Al₇BN₈ (Cm), Be(Al) defect, ordered compound, not a random alloy, Wyckoff site 4b, 4 × N at d_avg = 1.90 Å by G0W0@r2SCAN + r2SCAN relaxation energies (remark: the host's gap may be too narrow; a doubtful quasiparticle; not converged with the cell's size; not checked against measurements) → trap level Et − Ev (+/-) 1.93 eV